We ran DFT-PBEsol on HfGeZrTiO₈ (space group I4̄) and found that its electron effective mass is 2.37 electron masses. We ran DFT-PBEsol on HfTiS4 (space group Pc) (remark: doubtful) and found that its electron effective mass is 2.46 electron masses. We ran revPBE on BaSrTiO₄ (space group I4mm) (remark: doubtful) and found that its electron effective mass is 0.64 electron masses. When BeCdSn2P4 (space group I-4) is calculated with r²SCAN+D3(BJ) (remark: doubtful), the electron effective mass is 0.25 electron masses. When SnGe₂SiO₈ (space group C2) is calculated with DFT-PBE, the electron effective mass is 0.55 electron masses. We ran DFT-PBEsol on MgCdZn₈Se₁₀ (space group Pm) and found that its electron effective mass is 0.10 electron masses. We ran DFT-r2SCAN on YAl₂GaN₄ (space group P2/m) and found that its electron effective mass is 0.28 electron masses. When Li4Br3Cl (space group Pm-3m) is calculated with DFT-PBE, the electron effective mass is 0.38 electron masses. We ran optB88-vdW on a nanosheet of LiNH₂O₃ (space group P2₁/c) (thickness of 2 layers) (remark: doubtful) and found that its electron effective mass is 6.85 electron masses. We ran PBE+D3(BJ) on a sheet of In4Se3S (space group Pmn21) (2 layers) and found that its electron effective mass is 0.17 electron masses. When Ti₄PdPt₃Si₄ (space group P4̄3m) is calculated with rVV10, the electron effective mass is 0.52 electron masses. We ran RPBE on CdZn₄S₅ (space group R3m) and found that its electron effective mass is 0.19 electron masses. We ran DFT-PBEsol on HgZn₅Te₆ (space group Cm) and found that its electron effective mass is 0.07 electron masses. When InAlO₃ (space group R3̄c) is calculated with DFT-PBEsol, the electron effective mass is 0.28 electron masses. When Na₂H₆SeSO₁₀ (space group P1) is calculated with DFT (LDA), the electron effective mass is 0.79 electron masses. We ran DFT-r2SCAN on GaAl₃Sb₂As₂ (space group Amm2) (remark: doubtful) and found that its electron effective mass is 0.17 electron masses. When Te2TiO6 (space group P21/c) is calculated with DFT-PBE, the electron effective mass is 1.28 electron masses. When SiS₂ (space group P4₂/nmc) is calculated with RPBE+D3, the electron effective mass is 0.38 electron masses. We ran GLLB-SC on BiSbSe₂Te (space group R3m) and found that its electron effective mass is 0.15 electron masses. We ran DFT-r2SCAN on Cu3TaSe2S2 (space group Cmm2) (remark: doubtful) and found that its electron effective mass is 1.11 electron masses. We ran DFT-PBE on B₃P₂N (space group Cmc2₁) and found that its electron effective mass is 0.37 electron masses. When CsRbK₂Se₆ (space group Cm) is calculated with DFT-r2SCAN, the electron effective mass is 0.47 electron masses. We ran DFT-PBE on Sn₃Ge₃Se₂STe₃ (space group Cm) (remark: doubtful: the gap is so narrow that the bands may be inverted) and found that its electron effective mass is 0.13 electron masses. We ran DFT-PBEsol on a sheet of 3R-WS2 (space group R3m) (1 layer) and found that its electron effective mass is 0.31 electron masses.